First-principles data

LDA (VWN) run on NiGa2S4 (space group C2/m, monoclinic) finished: density of states within about 0.4 eV of the Fermi level = 0.328 states/eV per atom, largest spin moment on one atom = 0.872 μB